SrBa3As3 in P213, No. 198 | r2SCAN+rVV10 | nearest neighbours (Sr–As) 3.21 Å | nearest neighbours (Ba–As) 3.25 Å
MoCrYO6 in P-31c, No. 163 | r2SCAN+U shifted to the HSE06 gap | onset of direct absorption at 1 per μm 2.98 eV | theoretical onset above band gap 0.27 eV | onset of direct absorption at 10 per μm 3.06 eV | direct absorption at 589 nm 0.00 per μm | efficiency of an ideal solar cell 0.5 μm thick by direct absorption 4.4 %
AgSnS2O8 in R-3, No. 148 | r²SCAN | field gradient Vzz (Ag) 0.83 ×10²¹ V/m² | field gradient's asymmetry (Ag) 0.00 | field gradient Vzz (Sn) -1.77 ×10²¹ V/m² | field gradient's asymmetry (Sn) 0.00 | field gradient Vzz (S) -3.09 ×10²¹ V/m² | field gradient's asymmetry (S) 0.00
AlNiTi2 in P4/mmm, No. 123 | r²SCAN | magnetisation 0.031 T | spin polarisation at Fermi level 1 %
C6H6N2O4S in P21, No. 4 | r2SCAN+rVV10 | elastic constant (C11) 17.0 GPa | elastic constant (C12) 8.2 GPa | elastic constant (C13) 14.6 GPa | elastic constant (C22) 47.9 GPa | elastic constant (C23) 7.2 GPa | elastic constant (C33) 25.0 GPa
InAg4Sr in F-43m, No. 216 | r²SCAN | absorption of a small sphere in water (400 to 700 nm) 21 μm²/μm³ | absorption of a small sphere in water (700 to 1350 nm) 5.2 μm²/μm³
AuCuY2 in P21/m, No. 11 | r²SCAN | mean Bader basin volume (Y) 16.9 Å³ | mean Bader basin volume (Cu) 24.6 Å³ | mean Bader basin volume (Au) 32.6 Å³
ZrCdSr2S5 in Cmc21, No. 36 | r²SCAN | electron mass (along a) 0.27 m_e | electron mass (along c) 1.6 m_e | electron mass (along b) 12 m_e